First-principles data

trigonal ZrTi3V8 in P3m1, Ta incorporated on the Ti sublattice (next to 1 Ti, 12 V and 3 Zr), 1 out of 9
functional: r²SCAN+SOC
density of states within about 0.4 eV of the Fermi level: 1.610 states/eV per atom

beta-Ti3Au in Pm-3n, Ni substituting for Au, 12.5% Ni
functional: r²SCAN+SOC
density of states within about 0.4 eV of the Fermi level: 1.041 states/eV per atom

monoclinic HfZrGa2 in Cc, Pb incorporated on the Ga sublattice (next to 2 Ga, 3 Hf and 4 Zr), 1 out of 16
functional: HSE06
density of states within about 0.4 eV of the Fermi level: 0.413 states/eV per atom

CsCl-type rhodium aluminide
functional: r²SCAN+rVV10+SOC
density of states within about 0.4 eV of the Fermi level: 0.295 states/eV per atom

hexagonal Nb4InSiC2 in P-6m2, neutral antisite Si on the In sublattice, 32 atoms per supercell
functional: HSE06
density of states within about 0.4 eV of the Fermi level: 0.346 states/eV per atom

rhombohedral Cu4Al3 in R3
functional: rev-vdW-DF2
density of states within about 0.4 eV of the Fermi level: 0.293 states/eV per atom

TiTaNbRu3 in P4mm
functional: PBEsol
density of states within about 0.4 eV of the Fermi level: 0.760 states/eV per atom

rhombohedral TiMo2Si2C5 in R3m, W incorporated on the Ti sublattice, 1 out of 4
functional: r²SCAN+SOC
density of states within about 0.4 eV of the Fermi level: 0.342 states/eV per atom